At the r²SCAN level, the (010) surface of TiTa2Mo (Immm) (4.6 Å film) shows a mean distance to the nearest neighbour of 2.639 Å, a distance between the film's outermost nuclei of 2.161 Å and a shortest distance between two atoms of 2.594 Å. According to r²SCAN, the (101) surface of Mg2Pd3Zn (P4/mmm) (11.4 Å film) has a mean distance to the nearest neighbour of 2.633 Å, a distance between the film's outermost nuclei of 10.42 Å and a shortest distance between two atoms of 2.545 Å. According to r²SCAN, CY2 electride(10-11) surface (6.1 Å thick film) has a mean distance to the nearest neighbour of 2.356 Å, a distance between the film's outermost nuclei of 4.560 Å and a shortest distance between two atoms of 2.346 Å. At the PBEsol level, a (100)-oriented slab of CaGa3Zn (thickness ~8 Å, Mg replacing the outermost Ca atoms) shows a mean distance to the nearest neighbour of 2.618 Å, a height between the outermost atoms of 6.596 Å and a distance from a replaced site to the nearest atom of the rest of the film of 2.809 Å. According to r²SCAN, HfNb2Sn2Zr(100) surface (I4mm) (4.0 Å thick film) has a mean distance to the nearest neighbour of 2.828 Å, a distance between the film's outermost nuclei of 2.891 Å and a shortest distance between two atoms of 2.708 Å. According to r²SCAN+D3(BJ), a sheet of Pt2Se3Te (Pm) (1 layer) has a mean distance to the nearest neighbour of 2.533 Å, a height between the outermost atoms of 2.965 Å, a lattice constant a of 3.756 Å and a lattice constant b of 13.00 Å. According to r²SCAN+D3(BJ), a 2D slab of AuF2 (Cmce) (4 monolayers) has a mean distance to the nearest neighbour of 2.081 Å, a height between the outermost atoms of 10.21 Å and a mean spacing of the layers of 2.966 Å. According to r²SCAN, Al3Ni4Zn(110) surface (P4/mmm) (6.1 Å thick film) has a mean distance to the nearest neighbour of 2.420 Å, a distance between the film's outermost nuclei of 4.226 Å and a shortest distance between two atoms of 2.348 Å.